{"compound": "Hf3S2SeTe3", "space_group": "Cm", "system": "Sc substituting for Hf (next to 2 S, 1 Se and 3 Te), 1 in 9", "method": "HSE06+D3(BJ)", "remark": "doubtful: it includes the strain energy of another functional's geometry", "substitution energy [eV]": -0.45}
{"compound": "cadmium bromide (CdBr₂)", "system": "Tl substituting for Cd (Tl_Cd) in a sheet, 1 in 12", "method": "r²SCAN", "EA [eV]": 6.01}
{"compound": "TaMo3Ge4Si4", "space_group": "Pm", "system": "neutral C interstitial, 24-atom cell", "method": "LAK", "electronic DOS in a window of about ±0.4 eV centered on the Fermi energy [states/eV per atom]": 0.145}
{"compound": "Na₂SnICl₃", "space_group": "Amm2", "method": "PET-OMat-S (machine-learned potential)", "GH [GPa]": 6.92, "VRH-averaged elastic modulus E [GPa]": 17.91, "highest Γ-point phonon frequency of the simulation cell [cm-1]": 177.7, "alloy formation enthalpy from the Cmmm parent compounds Na₂SnI₄ and Na₂SnCl₄ [meV/atom]": -2.235, "Poisson's ratio (Hill)": 0.294, "polycrystalline longitudinal elastic wave velocity vl [km/s]": 2.765}
{"compound": "Y₄CNSe₂", "space_group": "P2/m", "system": "neutral N vacancy (V_N), 32-atom cell, from the pure elements", "method": "HSE06", "remark": "doubtful: it includes the strain energy of another functional's geometry", "formation enthalpy [eV]": 3.74}
{"compound": "Ti₃Mo₃Al₂(101̄0) surface", "space_group": "R32", "system": "4.1 Å film", "method": "GGA-PBEsol", "WF [eV]": 4.01}
{"compound": "In2S3", "space_group": "Cm", "system": "neutral S vacancy (2-fold site), 35-atom cell", "method": "r²SCAN", "mean outward NN displacement Δr around the defect [angstrom]": -0.359, "largest displacement of a host atom [angstrom]": 0.470}
{"compound": "ordered PtNi₂Al₂.₇₅Ga₀.₂₅", "space_group": "I4/mmm", "method": "r²SCAN+rVV10", "electronic DOS in a window of about ±0.4 eV centered on the Fermi energy [states/eV per atom]": 0.388}
{"compound": "TiIr2Cu", "space_group": "P4/mmm", "system": "Pd substituting for Cu, 1 in 8", "method": "r²SCAN+rVV10", "electronic DOS in a window of about ±0.4 eV centered on the Fermi energy [states/eV per atom]": 0.686}
{"compound": "V3CoNi2", "space_group": "P4/mmm", "system": "(110) surface, 8.9 Å film", "method": "HISS", "WF [eV]": 4.19}
{"compound": "LaScNi₄", "space_group": "F4̄3m", "system": "Ta substituting for Sc (Ta_Sc), 1 in 4", "method": "vdW-DF2", "remark": "doubtful: it includes the strain energy of another functional's geometry", "substitution energy [eV]": 2.28}
{"compound": "Fe₁₀Si", "system": "slab model of the (100) surface, about 10 Å thick, with Ru for the outermost Fe", "method": "HSE06", "calculated band-gap energy [eV]": 0.00}